First-principles data

At the PBEsol level, the (0 1 0) face of ordered Sn0.5Ge0.25Si0.25 in Cm, No. 8 (5.5 Å thick film) shows a mean distance to the nearest neighbour of 2.707 Å, a distance between the film's outermost nuclei of 3.706 Å and a shortest distance between two atoms of 2.557 Å.
At the rVV10 level, a two-dimensional (2D) nanosheet of AlN in P-6m2, No. 187 (thickness of 3 layers) shows a mean distance to the nearest neighbour of 1.813 Å, a height between the outermost atoms of 6.041 Å and a mean spacing of the layers of 3.018 Å.
According to PBEsol, the (1 1 0) face of chalcopyrite MgSiAs2 in I-42d, No. 122 (10.5 Å thick film) has a mean distance to the nearest neighbour of 2.392 Å, a distance between the film's outermost nuclei of 9.350 Å and a shortest distance between two atoms of 2.241 Å.
According to PBE, the (10-11) surface of rhombohedral Al4C3 in R-3m (5.8 Å film) has a mean distance to the nearest neighbour of 1.938 Å, a distance between the film's outermost nuclei of 4.052 Å and a shortest distance between two atoms of 1.875 Å.
At the PBE level, the (110) surface of B2 TiRu in Pm-3m (6.5 Å film) shows a mean distance to the nearest neighbour of 2.621 Å, a distance between the film's outermost nuclei of 4.341 Å and a shortest distance between two atoms of 2.581 Å.
At the rev-vdW-DF2 level, a two-dimensional (2D) nanosheet of BN in P-6m2, No. 187 (thickness of 4 layers) shows a mean distance to the nearest neighbour of 1.450 Å, a height between the outermost atoms of 9.844 Å and a mean spacing of the layers of 3.281 Å.
At the PBEsol level, the (0001) face of alpha-quartz SiO2 in P3221, No. 154 (7.3 Å thick film) shows a mean distance to the nearest neighbour of 1.589 Å, a distance between the film's outermost nuclei of 6.441 Å and a shortest distance between two atoms of 1.524 Å.
According to PBE, the (0 1 0) face of ordered AlP0.5As0.5 in Cm, No. 8 (11.9 Å thick film) has a mean distance to the nearest neighbour of 2.387 Å, a distance between the film's outermost nuclei of 10.55 Å and a shortest distance between two atoms of 2.333 Å.